DFT results

| formula | system | functional | remark | ¹⁷O quadrupolar coupling constant C_Q [MHz] |
|---|---|---|---|---|
| InGaZnO4 quenched into the amorphous state at 3 K ps⁻¹ | O atom (bonded to 2 In and 1 Ga; 2.68 Å from the defect) at interstitial H (charge -1; as a hydroxyl; nearest metals Ga at 2.4 Å, Zn at 2.6 Å, Ga at 2.6 Å, In at 2.7 Å and In at 2.9 Å) | HSE06 on r2SCAN geometries | such values missed their lab check; a learned potential made the glass; metals trap two of the electrons, and in HSE06 such forms are almost never as stable as charge +1; includes a lasting rearrangement of the glass | 5.49 |